First-principles data

DD-PBE0 on HSE06 geometries run on wurtzite GaN, W_i defect, charge +1, spin 1/2, about Cs symmetry, nucleus: Ga with 4 N at 1.89 to 1.98 Å and 1 W at 2.57 Å, 2.57 Å from the atom with the most spin (remark: the isotropic part lacks core polarization) finished: ⁶⁹Ga isotropic hyperfine coupling = -31.7 MHz, b(⁶⁹Ga) (axial hf term, A∥ = a + 2b) = 2.78 MHz